Calculated properties

| Compound | Space group | Case | Method | Remark | Principal ²⁷Al hyperfine value (smallest in size) [MHz] | Principal ²⁷Al hyperfine value (middle in size) [MHz] | Principal ²⁷Al hyperfine value (largest in size) [MHz] |
|---|---|---|---|---|---|---|---|
| aluminum nitride | - | Ca_Al-Ti_Al complex, charge -1, spin 1/2, about Cs symmetry, nucleus: Al with 4 N at 1.86 to 1.90 Å, 3.12 Å from the atom with the most spin, mean of 2 alike | DFT-HSE06 | the isotropic part lacks core polarization | 5.98 | 7.16 | 9.15 |
| alpha-Al2O3 | R-3c | Ga on Al's site next to N on O's site, charge 0, spin 1/2, about C1 symmetry, nucleus: Al with 5 O at 1.86 to 2.00 Å and 1 N at 1.89 Å, 1.89 Å from the atom with the most spin | DFT-HSE06 | the isotropic part lacks core polarization | -19.0 | -23.3 | -23.5 |
| ordered Hf0.5Zr0.5O2 | Pc, no. 7 | Al_Zr-H_i complex, polar orthorhombic phase, Hf and Zr in alternate (001) planes, charge +1, spin 1/2, about C1 symmetry, nucleus: Al with 5 O at 1.85 to 1.97 Å and 1 H at 2.13 Å, part of the defect, 2.52 Å from the atom with the most spin | DFT-HSE06 | a lower, rearranged state exists; the isotropic part lacks core polarization | -5.84 | -7.98 | -8.02 |